Calculated properties

Task: estimate the DD-r2SCAN result for C on O's site next to interstitial H in β-Ga2O3 [C2/m] (on the O site with 3 Ga neighbours at a mean 1.91 Å, net spin 0 μB at charge +3 and 1 μB at charge +2, in a metastable form at charge +3) (remark: it has rearranged away from the named sites; one charge is never the lowest (negative U); such values missed their lab check).
Answer: ΔE_rel at q = +3, initial geometry q = +2 1.72 eV, electron–phonon coupling strength (Huang–Rhys factor) in charge state +3, from the geometry of charge state +2 47, effective mode energy in charge state +3, one-dimensional +3/+2 configuration coordinate 33 meV, ΔE_rel at q = +2, initial geometry q = +3 1.57 eV, electron–phonon coupling strength (Huang–Rhys factor) in charge state +2, from the geometry of charge state +3 45 and effective mode energy in charge state +2, one-dimensional +3/+2 configuration coordinate 31 meV

Q: What does RPBE ΔSCF on r2SCAN+rVV10 geometries give for a C atom (bonded to 3 H and Si; one of 3 alike) of intact adsorbed SiMe3F on clean Mo(110) (0.89 nm⁻² coverage) (remark: not checked against measurements; at best metastable, as a reacted form is lower; the hole is probably overscreened in this small cell)?
A: The core-level C 1s binding-energy shift (relative to C bonded to 3 H and Si in gaseous SiMe3F, after adding the adsorbate-free surface's work function) is -1.11 eV.

Q: What does HSE06 give for an N atom (bonded to 3 Ga at 1.91 to 1.92 Å; 0.0 Å from the defect's centre; 1.0 Å into the Al0.25Ga0.75N from the interface at the N face (000-1) of Al0.25Ga0.75N) at an N dangling bond (backed by three Ga) (charge 0; spin moment 1 μB; 1.0 Å into the Al0.25Ga0.75N from the interface at the N face (000-1) of Al0.25Ga0.75N) in a stack of Si3N4/Al0.25Ga0.75N stack with interfaces on the polar Al0.25Ga0.75N faces (remark: one small model of the interface)?
A: The q_IAO(N) in the ground state is -0.60 e.

Task: estimate the r²SCAN result for a complex of a Mg substitutional on Si and a Si antisite on the C site in 4H-carborundum (C(k) and Si(k) sites, spin moment 1 μB in the +1 charge state and 0 μB in the 0 charge state, with the +1 state in a metastable geometry) (remark: one charge is never the lowest (negative U)).
Answer: mass-weighted atomic displacement between the relaxed +1 and 0 charge states 0.70 amu^½ Å and largest atomic displacement between the +1 and 0 charge states 0.09 Å

Task: estimate the PBEsol result for the band of the Ga-O stretch of OH bonded to Ga (the higher in wavenumber of 2 such; one mode per cell) at the reacting site before the step O-H* + O-AlMe2* → (O)2AlMe* + CH4 (earlier: AlMe3 monomer binds at O-H and loses Me as CH4) on amorphous InGaZnO4 with a surface OH density of 6.9 nm⁻² (1.2 nm² per periodic cell) (remark: such values missed their lab check in r2SCAN+rVV10; one small patch, and a learned potential made the glass).
Answer: harmonic frequency 655 cm-1

Task: estimate the RPBE//rev-vdW-DF2 result for SiH3SiH* → SiH3* + SiH* on HfSi(210) (Si-term., b < c < a) (remark: an adsorbate has partly split).
Answer: activation energy (Ea) relative to the adsorbed reactant state 0.72 eV

Q: What does PBEsol ΔSCF on r2SCAN geometries give for a complex of a Ca substitutional on Zr and a Nb substitutional on Zr in monoclinic zirconium oxide [P2_1/c, #14] (charge -1, atom: O with 1 Nb at 1.85 Å, 1 Zr at 2.19 Å and 1 Ca at 2.28 Å, 1.9 Å from the defect) (remark: such values missed their lab check)?
A: The O 1s core-level shift relative to the same site in the perfect crystal is -0.08 eV and the O 1s binding energy minus its site-averaged value in the defect-free lattice is -0.31 eV.

Q: What does RPBE//rev-vdW-DF2 give for SiHI2 on δ-Ni2Si(100) in the b < a < c setting, Ni-terminated, precovered with CH2CHCH2 (2.9 nm⁻²) (slab cell with a surface area of 1.05 nm²) (remark: the same calculation in rev-vdW-DF2 missed its lab check on clean surfaces; the layer rearranges into a higher form than its reference, and a lower one may exist)?
A: The formation energy relative to HI(g), SiH4(g) and H2(g) is -1.01 eV.